Calculated properties

ordered AlSb0.125As0.875 (F-43m), substitutional germanium on the aluminum site, an ordered alloy, on the 16e site with 3 As + 1 Sb neighbours at a mean 2.49 Å / r²SCAN (remark: this charge state isn't settled) / distance from the Ge atom to its nearest neighbour, As (charge 0): 2.52 Å / displacement of the Ge atom from the lattice site (charge 0): 0.06 Å